Relaxed structures from a DFT study of Cd on Al's site at the threading edge (a-type) dislocation in AlN (P63mc)

They can include metastable forms and reference structures, such as a clean host or a free molecule. Learned potentials proposed many of the starting structures, and made any amorphous part.

The defect in the dipole's cell (Al339CdN340, net moment 1 μB), relaxed in r2SCAN:
680
Lattice="26.4386 0 -0.0002 1.6211 26.9622 -0.0001 0 0 9.9566" pbc="T T T"
Al 21.035 19.052 0.012
Cd 20.304 21.829 0.202
N 8.995 9.062 1.821
N 22.23 16.201 1.844
N 18.894 0.204 1.901
N 22.174 0.164 1.9
N 25.463 0.247 1.9
N 2.349 0.415 1.897
N 15.565 0.388 1.896
N 5.67 0.591 1.898
N 12.248 0.581 1.897
N 8.96 0.671 1.899
N 20.553 2.827 1.895
N 23.791 2.833 1.896
N 0.619 2.926 1.897
N 17.303 2.915 1.897
N 3.934 3.094 1.898
N 13.998 3.096 1.898
N 7.294 3.303 1.9
N 10.644 3.309 1.901
N 18.997 5.528 1.893
N 22.177 5.482 1.892
N 25.366 5.517 1.893
N 2.15 5.635 1.897
N 15.79 5.655 1.898
N 5.443 5.85 1.905
N 12.504 5.877 1.906
N 8.984 6.251 1.932
N 20.659 8.194 1.884
N 23.724 8.178 1.884
N 17.62 8.303 1.885
N 26.781 8.263 1.884
N 3.344 8.447 1.881
N 14.638 8.492 1.881
N 6.224 8.735 1.857
N 11.77 8.769 1.856
N 22.202 10.88 1.876
N 25.191 10.921 1.876
N 19.224 10.974 1.878
N 1.7 11.102 1.878
N 16.293 11.175 1.88
N 4.604 11.356 1.873
N 13.388 11.398 1.872
N 7.497 11.615 1.858
N 10.491 11.629 1.857
N 20.738 13.622 1.87
N 23.691 13.571 1.867
N 26.611 13.753 1.875
N 17.84 13.867 1.881
N 3.075 14.008 1.878
N 14.919 14.064 1.876
N 6 14.228 1.872
N 8.994 14.31 1.869
N 11.989 14.252 1.871
N 25.108 16.376 1.865
N 19.384 16.556 1.886
N 1.548 16.665 1.88
N 16.451 16.737 1.877
N 4.486 16.87 1.878
N 13.501 16.905 1.876
N 7.481 16.979 1.876
N 10.5 16.99 1.875
N 23.599 18.975 1.856
N 21.035 19.21 1.862
N 26.372 19.309 1.878
N 18.075 19.395 1.87
N 2.881 19.503 1.881
N 5.911 19.626 1.882
N 15.088 19.554 1.879
N 8.977 19.678 1.881
N 12.046 19.653 1.88
N 24.027 21.78 1.916
N 27.37 22.034 1.899
N 16.877 22.142 1.875
N 4.169 22.205 1.892
N 7.364 22.309 1.889
N 10.536 22.334 1.888
N 13.699 22.279 1.886
N 22.135 24.44 1.907
N 25.488 24.513 1.907
N 2.395 24.709 1.898
N 18.756 24.651 1.881
N 15.44 24.84 1.895
N 5.691 24.875 1.895
N 8.946 24.97 1.894
N 12.182 24.96 1.893
Al 18.914 2.016 2.475
Al 22.171 1.973 2.476
Al 25.44 2.048 2.476
Al 2.308 2.208 2.477
Al 15.615 2.186 2.474
Al 5.643 2.392 2.476
Al 12.289 2.386 2.475
Al 8.969 2.484 2.475
Al 20.576 4.627 2.477
Al 23.777 4.63 2.478
Al 0.562 4.719 2.479
Al 17.367 4.714 2.478
Al 3.834 4.881 2.481
Al 14.106 4.887 2.48
Al 7.189 5.091 2.502
Al 10.749 5.103 2.498
Al 19.104 7.325 2.481
Al 22.187 7.276 2.48
Al 25.279 7.311 2.481
Al 1.912 7.425 2.484
Al 16.055 7.449 2.483
Al 4.914 7.615 2.485
Al 13.073 7.642 2.484
Al 7.748 7.922 2.489
Al 10.259 7.945 2.493
Al 20.687 9.984 2.48
Al 23.708 9.966 2.48
Al 17.698 10.1 2.481
Al 26.718 10.053 2.481
Al 3.236 10.243 2.479
Al 14.761 10.294 2.478
Al 6.137 10.511 2.474
Al 11.862 10.543 2.474
Al 8.998 10.761 2.472
Al 22.202 12.656 2.478
Al 25.197 12.698 2.479
Al 19.226 12.759 2.48
Al 1.697 12.893 2.478
Al 16.315 12.978 2.477
Al 4.604 13.144 2.477
Al 13.398 13.186 2.475
Al 7.516 13.365 2.478
Al 10.479 13.378 2.477
Al 23.711 15.325 2.477
Al 20.721 15.386 2.479
Al 26.626 15.534 2.478
Al 17.854 15.671 2.479
Al 3.079 15.801 2.479
Al 14.927 15.857 2.476
Al 6.012 16.002 2.479
Al 11.981 16.026 2.477
Al 8.994 16.08 2.478
Al 22.234 17.915 2.466
Al 25.075 18.141 2.473
Al 19.49 18.379 2.478
Al 1.471 18.459 2.48
Al 16.533 18.531 2.471
Al 4.431 18.654 2.478
Al 13.541 18.692 2.474
Al 7.458 18.76 2.477
Al 10.506 18.772 2.475
Al 22.63 20.495 2.473
Al 25.828 21.041 2.465
Al 18.369 21.151 2.503
Al 2.612 21.274 2.471
Al 15.245 21.343 2.461
Al 5.798 21.408 2.473
Al 12.102 21.44 2.471
Al 8.958 21.463 2.473
N 20.101 21.943 2.5
Al 23.836 23.598 2.472
Al 20.382 23.782 2.519
Al 27.216 23.817 2.473
Al 17.048 23.926 2.456
Al 4.084 23.99 2.473
Al 7.339 24.098 2.473
Al 10.561 24.125 2.472
Al 13.781 24.068 2.469
Al 22.152 26.28 2.471
Al 25.453 26.327 2.474
Al 18.807 26.449 2.463
Al 2.344 26.5 2.475
Al 15.49 26.637 2.47
Al 5.663 26.669 2.474
Al 8.949 26.769 2.473
Al 12.208 26.76 2.472
N 7.716 7.836 4.343
N 10.289 7.85 4.344
N 8.999 10.73 4.33
N 22.215 17.871 4.329
N 25.072 18.115 4.342
N 18.913 2.039 4.387
N 22.174 1.995 4.387
N 25.442 2.073 4.386
N 2.31 2.237 4.386
N 15.61 2.22 4.386
N 5.648 2.421 4.391
N 12.284 2.414 4.39
N 8.969 2.508 4.391
N 20.578 4.64 4.381
N 23.778 4.645 4.381
N 0.559 4.737 4.382
N 17.371 4.729 4.383
N 3.83 4.903 4.387
N 14.11 4.908 4.387
N 7.208 5.126 4.394
N 10.736 5.134 4.394
N 19.109 7.322 4.373
N 22.188 7.278 4.373
N 25.275 7.312 4.373
N 1.899 7.419 4.371
N 16.07 7.439 4.371
N 4.884 7.592 4.364
N 13.106 7.616 4.364
N 20.685 9.974 4.368
N 23.71 9.959 4.368
N 26.723 10.041 4.368
N 17.692 10.083 4.368
N 3.243 10.224 4.367
N 14.758 10.272 4.368
N 6.142 10.483 4.356
N 11.859 10.513 4.355
N 22.2 12.643 4.363
N 19.211 12.738 4.365
N 25.208 12.682 4.363
N 1.713 12.873 4.366
N 16.304 12.957 4.368
N 4.619 13.122 4.364
N 13.386 13.163 4.363
N 7.525 13.345 4.353
N 10.472 13.358 4.353
N 23.717 15.303 4.351
N 20.703 15.36 4.355
N 26.638 15.514 4.362
N 17.849 15.653 4.37
N 3.09 15.781 4.368
N 14.917 15.836 4.366
N 6.02 15.987 4.364
N 11.972 16.011 4.363
N 8.994 16.068 4.362
N 1.464 18.441 4.371
N 19.494 18.366 4.373
N 16.526 18.51 4.365
N 4.428 18.645 4.372
N 13.535 18.681 4.369
N 7.456 18.755 4.37
N 10.503 18.766 4.369
N 22.619 20.545 4.404
N 25.806 21.049 4.397
N 18.284 21.141 4.394
N 2.6 21.281 4.387
N 15.224 21.345 4.372
N 5.792 21.416 4.381
N 12.096 21.444 4.376
N 8.954 21.47 4.377
N 23.835 23.615 4.401
N 27.214 23.84 4.39
N 20.374 23.891 4.431
N 4.082 24.012 4.386
N 17.039 23.955 4.381
N 7.339 24.116 4.383
N 10.56 24.141 4.381
N 13.778 24.086 4.382
N 22.156 26.31 4.392
N 25.456 26.352 4.391
N 2.346 26.53 4.387
N 18.794 26.501 4.382
N 5.666 26.697 4.387
N 15.483 26.669 4.385
N 8.951 26.792 4.386
N 12.205 26.783 4.385
Al 19.933 22.066 4.555
Al 5.432 5.859 4.941
Al 12.519 5.884 4.939
Al 8.99 6.307 4.861
Al 8.997 9.003 4.942
Al 23.564 18.931 4.95
Al 18.887 0.231 4.958
Al 22.174 0.191 4.963
Al 25.467 0.276 4.963
Al 2.352 0.446 4.964
Al 15.557 0.425 4.961
Al 5.673 0.616 4.962
Al 12.245 0.605 4.96
Al 8.961 0.691 4.96
Al 20.553 2.846 4.963
Al 17.301 2.937 4.96
Al 23.792 2.855 4.963
Al 0.62 2.952 4.963
Al 3.934 3.121 4.96
Al 13.997 3.122 4.959
Al 7.295 3.331 4.954
Al 10.644 3.334 4.953
Al 19.001 5.537 4.962
Al 22.177 5.492 4.963
Al 25.362 5.529 4.962
Al 2.141 5.648 4.958
Al 15.8 5.663 4.956
Al 20.66 8.191 4.966
Al 23.723 8.177 4.967
Al 17.623 8.294 4.966
Al 26.779 8.258 4.967
Al 3.339 8.433 4.966
Al 14.645 8.474 4.965
Al 6.229 8.701 4.957
Al 11.766 8.732 4.956
Al 22.2 10.87 4.969
Al 25.197 10.909 4.969
Al 19.216 10.959 4.968
Al 1.712 11.084 4.968
Al 16.284 11.155 4.965
Al 4.618 11.333 4.964
Al 13.377 11.374 4.964
Al 7.51 11.585 4.962
Al 10.482 11.599 4.962
Al 20.726 13.602 4.97
Al 23.697 13.554 4.97
Al 26.627 13.733 4.968
Al 17.827 13.846 4.965
Al 3.093 13.985 4.966
Al 14.904 14.042 4.966
Al 6.016 14.207 4.966
Al 11.977 14.231 4.965
Al 8.995 14.294 4.964
Al 22.224 16.176 4.966
Al 25.113 16.354 4.969
Al 19.382 16.536 4.962
Al 1.558 16.643 4.969
Al 16.441 16.719 4.967
Al 4.495 16.853 4.969
Al 13.493 16.889 4.967
Al 7.485 16.969 4.967
Al 10.498 16.98 4.966
Al 21.075 19.155 4.999
Al 26.344 19.282 4.975
Al 18.068 19.377 4.978
Al 2.869 19.491 4.974
Al 15.087 19.546 4.965
Al 5.906 19.623 4.97
Al 12.045 19.649 4.966
Al 8.976 19.676 4.968
Al 24.026 21.789 4.962
Al 27.364 22.049 4.967
Al 4.166 22.219 4.968
Al 16.828 22.163 4.977
Al 7.363 22.32 4.966
Al 10.535 22.343 4.965
Al 13.691 22.286 4.964
Al 22.139 24.489 4.976
Al 25.49 24.543 4.965
Al 2.396 24.738 4.966
Al 18.721 24.721 4.984
Al 5.693 24.899 4.965
Al 15.433 24.868 4.96
Al 8.948 24.988 4.964
Al 12.181 24.978 4.963
N 19.92 22.035 6.591
N 6.224 8.735 6.835
N 11.77 8.769 6.834
N 8.995 9.062 6.799
N 13.388 11.398 6.85
N 7.497 11.615 6.836
N 10.491 11.628 6.835
N 20.738 13.624 6.848
N 23.69 13.574 6.845
N 6 14.228 6.85
N 8.994 14.31 6.847
N 11.989 14.252 6.849
N 22.226 16.21 6.823
N 25.111 16.371 6.844
N 23.609 18.944 6.812
N 18.065 19.382 6.847
N 18.892 0.194 6.878
N 22.172 0.16 6.878
N 25.464 0.247 6.877
N 2.349 0.416 6.876
N 15.567 0.384 6.876
N 5.67 0.591 6.876
N 12.247 0.582 6.876
N 8.96 0.671 6.877
N 20.552 2.825 6.874
N 23.79 2.832 6.874
N 0.619 2.926 6.875
N 17.303 2.912 6.875
N 3.934 3.094 6.876
N 13.999 3.094 6.877
N 7.294 3.304 6.879
N 10.644 3.31 6.879
N 18.997 5.528 6.872
N 22.176 5.481 6.87
N 25.365 5.517 6.871
N 2.15 5.635 6.876
N 15.79 5.654 6.877
N 5.443 5.85 6.883
N 12.505 5.877 6.884
N 8.984 6.251 6.91
N 20.659 8.194 6.863
N 23.724 8.179 6.862
N 17.62 8.303 6.863
N 26.78 8.263 6.862
N 3.344 8.447 6.859
N 14.638 8.492 6.859
N 22.202 10.881 6.855
N 25.19 10.922 6.855
N 19.225 10.975 6.856
N 1.701 11.101 6.857
N 16.293 11.176 6.858
N 4.604 11.356 6.851
N 26.612 13.751 6.853
N 17.842 13.871 6.858
N 3.076 14.008 6.856
N 14.919 14.064 6.854
N 19.392 16.568 6.856
N 1.548 16.665 6.858
N 16.45 16.737 6.855
N 4.486 16.87 6.856
N 13.501 16.905 6.854
N 7.481 16.979 6.854
N 10.5 16.99 6.854
N 21.037 19.301 6.884
N 26.372 19.306 6.858
N 2.883 19.503 6.86
N 5.911 19.626 6.86
N 15.085 19.554 6.856
N 8.977 19.678 6.859
N 12.044 19.653 6.858
N 24.052 21.776 6.886
N 27.379 22.036 6.874
N 4.171 22.206 6.87
N 16.84 22.152 6.867
N 7.364 22.309 6.868
N 10.534 22.335 6.866
N 13.692 22.278 6.865
N 22.158 24.426 6.885
N 25.494 24.512 6.883
N 18.731 24.641 6.883
N 2.397 24.71 6.876
N 15.431 24.845 6.87
N 5.692 24.876 6.873
N 8.946 24.971 6.872
N 12.18 24.961 6.872
Al 22.228 17.924 7.439
Al 22.737 20.465 7.442
Al 25.849 21.043 7.444
Al 18.368 21.157 7.405
Al 2.617 21.274 7.449
Al 20.397 23.725 7.417
Al 13.777 24.068 7.449
Al 18.914 2.011 7.452
Al 22.171 1.97 7.454
Al 25.44 2.048 7.454
Al 2.308 2.208 7.455
Al 15.616 2.184 7.454
Al 5.643 2.393 7.455
Al 12.289 2.386 7.454
Al 8.969 2.484 7.454
Al 20.576 4.625 7.456
Al 23.777 4.63 7.456
Al 0.562 4.719 7.457
Al 17.367 4.713 7.456
Al 3.834 4.881 7.46
Al 14.107 4.886 7.458
Al 7.189 5.091 7.48
Al 10.749 5.103 7.477
Al 19.104 7.325 7.459
Al 22.187 7.276 7.458
Al 25.279 7.311 7.46
Al 1.912 7.425 7.462
Al 16.055 7.449 7.461
Al 4.914 7.615 7.464
Al 13.073 7.642 7.463
Al 7.748 7.922 7.468
Al 10.259 7.945 7.471
Al 20.687 9.984 7.458
Al 23.708 9.966 7.458
Al 17.698 10.1 7.459
Al 26.717 10.054 7.459
Al 3.236 10.243 7.458
Al 14.761 10.294 7.456
Al 6.137 10.511 7.453
Al 11.862 10.542 7.453
Al 8.998 10.76 7.451
Al 22.202 12.656 7.456
Al 25.196 12.699 7.457
Al 19.226 12.76 7.457
Al 1.698 12.892 7.457
Al 16.316 12.979 7.454
Al 4.604 13.144 7.455
Al 13.398 13.185 7.454
Al 7.516 13.365 7.456
Al 10.479 13.378 7.456
Al 23.708 15.328 7.455
Al 20.719 15.389 7.456
Al 26.628 15.531 7.457
Al 17.858 15.676 7.452
Al 3.079 15.8 7.457
Al 14.927 15.856 7.454
Al 6.012 16.002 7.457
Al 11.98 16.026 7.455
Al 8.994 16.08 7.456
Al 25.082 18.131 7.457
Al 19.486 18.386 7.453
Al 1.474 18.458 7.458
Al 16.527 18.528 7.456
Al 4.432 18.654 7.457
Al 13.538 18.691 7.452
Al 7.458 18.76 7.455
Al 10.505 18.771 7.454
Al 15.231 21.338 7.455
Al 5.799 21.408 7.451
Al 12.099 21.439 7.451
Al 8.957 21.462 7.452
Al 23.855 23.595 7.452
Al 27.221 23.818 7.451
Al 17.023 23.927 7.455
Al 4.085 23.99 7.451
Al 7.339 24.098 7.451
Al 10.559 24.125 7.451
Al 22.152 26.271 7.455
Al 25.455 26.327 7.451
Al 18.81 26.445 7.461
Al 2.345 26.501 7.453
Al 15.488 26.638 7.451
Al 5.664 26.669 7.452
Al 8.949 26.769 7.452
Al 12.207 26.76 7.451
N 1.899 7.419 9.349
N 16.07 7.437 9.349
N 4.884 7.592 9.342
N 13.106 7.614 9.342
N 7.715 7.836 9.321
N 10.289 7.849 9.322
N 20.685 9.973 9.346
N 23.71 9.959 9.346
N 26.723 10.041 9.346
N 17.692 10.081 9.347
N 3.242 10.224 9.345
N 14.757 10.27 9.345
N 6.142 10.483 9.334
N 11.859 10.512 9.333
N 8.999 10.73 9.308
N 22.201 12.641 9.341
N 19.21 12.735 9.342
N 25.209 12.682 9.34
N 1.713 12.874 9.345
N 16.301 12.952 9.346
N 4.619 13.123 9.342
N 13.384 13.162 9.341
N 7.525 13.345 9.331
N 10.472 13.358 9.331
N 23.718 15.301 9.328
N 20.704 15.354 9.333
N 26.637 15.517 9.341
N 17.84 15.637 9.344
N 3.09 15.781 9.346
N 14.913 15.832 9.345
N 6.02 15.987 9.342
N 11.971 16.011 9.341
N 8.994 16.068 9.34
N 22.233 17.862 9.292
N 25.061 18.125 9.328
N 19.468 18.308 9.339
N 1.463 18.441 9.348
N 16.521 18.5 9.348
N 13.536 18.681 9.347
N 7.456 18.755 9.349
N 10.503 18.767 9.348
N 18.336 21.102 9.296
N 20.437 23.861 9.308
N 18.912 2.037 9.364
N 22.176 1.998 9.364
N 25.443 2.074 9.364
N 2.31 2.237 9.365
N 15.614 2.211 9.365
N 5.648 2.421 9.369
N 12.285 2.411 9.369
N 8.969 2.507 9.369
N 20.578 4.639 9.36
N 23.778 4.646 9.359
N 0.559 4.738 9.361
N 17.371 4.728 9.361
N 3.83 4.903 9.365
N 14.112 4.905 9.365
N 7.209 5.126 9.372
N 10.737 5.133 9.373
N 19.109 7.322 9.351
N 22.188 7.278 9.352
N 25.276 7.312 9.351
N 4.428 18.645 9.35
N 22.641 20.57 9.364
N 25.814 21.053 9.377
N 2.602 21.281 9.366
N 15.241 21.341 9.359
N 5.793 21.416 9.359
N 12.102 21.444 9.356
N 8.956 21.47 9.356
N 23.852 23.62 9.38
N 27.217 23.841 9.369
N 17.046 23.946 9.365
N 4.083 24.012 9.364
N 7.34 24.116 9.361
N 10.561 24.141 9.36
N 13.782 24.084 9.36
N 22.165 26.32 9.371
N 25.46 26.354 9.368
N 2.347 26.531 9.365
N 18.807 26.48 9.367
N 5.667 26.697 9.365
N 15.487 26.662 9.365
N 8.951 26.792 9.364
N 12.206 26.781 9.364
Al 8.989 6.307 9.84
Al 18.891 0.228 9.938
Al 22.178 0.195 9.941
Al 25.469 0.278 9.942
Al 2.353 0.447 9.942
Al 15.565 0.411 9.939
Al 5.673 0.616 9.94
Al 12.248 0.601 9.939
Al 8.962 0.69 9.939
Al 20.553 2.845 9.94
Al 17.302 2.935 9.939
Al 23.793 2.856 9.941
Al 0.621 2.953 9.941
Al 3.934 3.121 9.939
Al 13.999 3.117 9.937
Al 7.296 3.331 9.932
Al 10.645 3.333 9.932
Al 19.001 5.536 9.94
Al 22.177 5.492 9.941
Al 25.363 5.53 9.94
Al 2.142 5.648 9.936
Al 15.801 5.662 9.935
Al 5.432 5.859 9.92
Al 12.52 5.882 9.917
Al 20.66 8.19 9.945
Al 23.724 8.177 9.945
Al 17.622 8.293 9.944
Al 26.779 8.258 9.945
Al 3.339 8.434 9.945
Al 14.645 8.473 9.943
Al 6.229 8.701 9.935
Al 11.766 8.73 9.934
Al 8.997 9.003 9.92
Al 22.201 10.869 9.948
Al 25.198 10.909 9.947
Al 19.215 10.956 9.947
Al 1.712 11.085 9.946
Al 16.282 11.152 9.944
Al 4.618 11.333 9.943
Al 13.376 11.373 9.942
Al 7.51 11.585 9.94
Al 10.481 11.599 9.94
Al 20.726 13.597 9.949
Al 23.698 13.552 9.949
Al 26.626 13.735 9.947
Al 17.822 13.837 9.943
Al 3.093 13.986 9.945
Al 14.903 14.04 9.944
Al 6.016 14.207 9.944
Al 11.977 14.231 9.943
Al 8.995 14.294 9.942
Al 22.226 16.169 9.945
Al 25.11 16.358 9.947
Al 19.367 16.505 9.948
Al 1.557 16.643 9.948
Al 16.439 16.712 9.946
Al 4.495 16.853 9.948
Al 13.492 16.889 9.945
Al 7.484 16.969 9.946
Al 10.498 16.98 9.945
Al 18.074 19.371 9.939
Al 15.09 19.544 9.945
Al 5.906 19.622 9.949
Al 12.046 19.649 9.945
Al 8.976 19.676 9.946
Al 16.894 22.139 9.928
Al 27.368 22.051 9.95
Al 4.167 22.219 9.947
Al 7.364 22.32 9.945
Al 10.538 22.343 9.944
Al 13.704 22.285 9.943
Al 22.139 24.49 9.93
Al 25.495 24.547 9.946
Al 2.398 24.739 9.945
Al 18.773 24.662 9.921
Al 5.694 24.899 9.944
Al 15.444 24.857 9.942
Al 8.949 24.988 9.942
Al 12.184 24.976 9.941
Al 23.553 18.943 9.955
Al 26.344 19.285 9.955
Al 2.868 19.491 9.952
Al 24.044 21.801 9.954
